Simulation summary

According to r²SCAN, HfRh4Zn2Ga [P4/mmm] has a ħω_p of 3.88 eV, an rms band velocity at the Fermi level of 6.26 ×10⁵ m/s, an interconnect figure of merit ρλ of 23.7 ×10⁻¹⁶ Ω m², a smallest principal plasma frequency of 3.82 eV, a maximum plasma frequency of 4.00 eV and a ρ<sub>0λ</sub> along the best axis of 22.4 ×10⁻¹⁶ Ω m².
At the r²SCAN level, CuPdSrAs<sub>2</sub> [P4/nmm, no. 129] shows a ħω_p of 4.12 eV, an rms band velocity at the Fermi level of 5.28 ×10⁵ m/s, an interconnect figure of merit ρλ of 16.6 ×10⁻¹⁶ Ω m², a smallest principal plasma frequency of 3.48 eV, a maximum plasma frequency of 4.40 eV and a ρ<sub>0λ</sub> along the best axis of 14.8 ×10⁻¹⁶ Ω m².